Sr2FeMoO6 in I4/mmm / r2SCAN / net moment 0.40 μB per atom [expt.: saturation moment per atom = 0.3 μB (double perovskite, polycrystal, reduced by Fe/Mo antisite disorder)]
SrMn3O4 in P4/mmm / PBEsol (remark: doubtful) / net moment 1.27 μB per atom